crystal & symmetry & system & method & calculated widest gap in the density of states around E$_{F}$ [eV] & calculated E$_{gap}$ (HOMO-LUMO) [eV] & net spin magnetization integrated over the cell [μ_B] & largest local magnetic moment (spin contribution) [μ_B] \\
\hline
LuScB$_{2}$O$_{6}$ & R-3 & neutral scandium vacancy, 40 atoms per supercell & HSE06 & 5.039 & 0.000 & 3 & 0.349 \\